First-principles data

[hybrid DFT (HSE06)] La2CuAl3 (space group Cm): lowest zone-center optical phonon frequency (negative if imaginary) = 74.72 cm^-1
[r2SCAN+rVV10] Ca2Ga2Al2Se7S (space group Pm): ΔHf = -1.25 eV per atom
[DFT-PBEsol] Al4N3P (space group P3m1), at 9 GPa: volume = 11.8 Å³/atom
[DFT (r2SCAN)] CdScLaZn (space group F4̄3m): electronic density of states near the Fermi level (within about 0.2 eV) = 1.131 states/eV per atom, average Fermi velocity = 2.790 10⁵ m/s
[DFT (r2SCAN)] ordered Mo₀.₆₂₅W₀.₃₇₅ (space group P4/mmm): density ρ = 13.60 g/cm^3, average nearest-neighbor distance = 2.734 angstrom, length of lattice vector a = 3.157 angstrom, cell parameter along the c axis = 12.63 angstrom, mean distance between the Mo site and its first-shell neighbors = 2.893 angstrom
[DFT-PBEsol] NiCoRu₂Y₈ (space group P422): electronic density of states near the Fermi level (within about 0.4 eV) = 1.077 states/eV per atom, Voigt–Reuss–Hill shear modulus = 10.75 GPa, isotropic Young's modulus in the Voigt–Reuss–Hill (VRH) scheme = 30.76 GPa, frequency of the highest optical mode at Γ in the computed cell = 187.6 cm^-1, formation energy referenced to the I422 phases of Y₄RuCo and Y₄RuNi = -0.850 meV per atom, polycrystalline Poisson's ratio ν (Hill average) = 0.431
[DFT (r2SCAN)] Pd₃AgTa₆ (space group Amm2) (remark: without LO-TO splitting): ω_max(Γ) = 187 cm^-1
[r2SCAN+D3(BJ)] VNbTa₂S₈ (space group Pmm2) (remark: without LO-TO splitting): ω_max(Γ) = 405 cm^-1
[PET-OMat-S (machine-learned potential)] CoLaP (space group I4₁md), -1.6% biaxial strain in the (001) plane: lowest zone-center optical phonon frequency (negative if imaginary) = 91.22 cm^-1
[hybrid DFT (HSE06)] ZnPb₅Se₆ (space group C2/m): density ρ = 7.849 g/cm^3, average nearest-neighbor distance = 2.852 angstrom, length of lattice vector a = 7.454 angstrom, b-axis lattice constant = 12.72 angstrom, cell parameter along the c axis = 7.468 angstrom, β angle of the conventional unit cell = 109.7 deg
[MACE-MPA-0 (machine-learned potential)] La2Au4ZnCd3 (space group C222): ΔHf = -0.54 eV per atom
[r2SCANh+SOC] MgPb₃Se₂Te₂ (space group R3m): calculated Eg (direct) = 0.945 eV
[GW (G₀W₀@HSE06)] GaInSTe₂ (space group Cc), -1% biaxial strain in the (001) plane: calculated band gap Eg = 2.50 eV
[hybrid DFT (HSE06)] Hf₄AsGeN₂ (space group P6̄m2) (remark: doubtful: it includes the strain energy of another functional's geometry): ΔHf = -1.23 eV per atom
[PET-OMAD-S (machine-learned potential)] AuK₅Cl₄ (space group C2/m): volume = 31.6 Å³/atom
[r2SCAN+D3(BJ)] Ca2CdIBr5 (space group Cm), +2.4% uniaxial strain along [010]: length of lattice vector a = 14.44 angstrom, b-axis lattice constant = 4.285 angstrom, cell parameter along the c axis = 9.871 angstrom, density ρ = 4.021 g/cm^3, average nearest-neighbor distance = 2.867 angstrom, d_min(Cd–first shell) = 2.822 angstrom